germanium(II) selenide, 2D form
functional: LDA
electron affinity χ: 3.6 eV

Hf2ZrS6, sheet, +1% biaxial strain in its plane
functional: PBE
electron affinity χ: 5.2 eV

Ge2PBr, 2D form, biaxial strain ε∥ = +1.2%
functional: PBE
electron affinity χ: 4.5 eV

BeSiCS, 2D form
functional: PBE
remark: doubtful
electron affinity χ: 4.5 eV

ordered Bi2Te1.5Se1.5, 2D form, biaxial strain ε∥ = +1.5%
functional: HSE06@PBE
electron affinity χ: 4.8 eV

HfPtS4, 2D form, biaxial strain ε∥ = +1%
functional: PBE
electron affinity χ: 5.2 eV

ordered InTe0.5Se0.5, 2D form
functional: HSE06@PBE
remark: doubtful
electron affinity χ: 4.1 eV

PtSSe, sheet, +1.5% biaxial strain in its plane
functional: BLYP
electron affinity χ: 4.3 eV

InGaSe2, sheet
functional: PBE+D3(BJ)
remark: doubtful
electron affinity χ: 4.2 eV

thallium monoiodide, 2D form, biaxial strain ε∥ = +1.5%
functional: SCAN
electron affinity χ: 2.5 eV

BiSb5Se9, 2D form
functional: HSE06@PBE
electron affinity χ: 4.6 eV

Ga2TeSe, sheet
functional: PBEsol
remark: doubtful
electron affinity χ: 4.1 eV

GeBrI, 2D form
functional: PBEsol
remark: doubtful
electron affinity χ: 4.1 eV

tungsten(IV) sulfide, 2D form
functional: PBE
electron affinity χ: 3.9 eV

GeSb2Se2Te2, 2D form
functional: LDA
remark: doubtful
electron affinity χ: 4.4 eV

ordered SnSe0.5Te0.5, 2D form, biaxial strain ε∥ = +1%
functional: HSE06@PBE
remark: doubtful: the k-points may have missed a band edge, or a crossing of bands
electron affinity χ: 3.3 eV

NbMo2ReS8, 2D form, biaxial strain ε∥ = +1%
functional: RPBE
electron affinity χ: 4.4 eV

MnNiCl4, sheet, on the lattice of CdNiCl4
functional: r2SCAN+rVV10
electron affinity χ: 5.2 eV

ordered Sb2S1.5Se0.5Te, 2D form, uniaxial strain εyy = -1.2%, y in-plane and ⊥ shortest lattice vector
functional: HSE06@PBE
remark: doubtful
electron affinity χ: 4.2 eV

ordered In0.5Ga0.5S0.25Se0.75, 2D form, biaxial strain ε∥ = +1.2%
functional: PW91
remark: doubtful
electron affinity χ: 4.7 eV

WMoS4, sheet
functional: MS2
electron affinity χ: 4.2 eV

Ga4TeSeS2, sheet
functional: PBEsol+D3(BJ)
remark: doubtful
electron affinity χ: 4.0 eV

molybdenum(III) chloride, 2D form, biaxial strain ε∥ = +2.4%
functional: PBE
remark: doubtful
electron affinity χ: 5.0 eV

germanium(II) sulfide, 2D form
functional: HSE06@PBE
electron affinity χ: 3.1 eV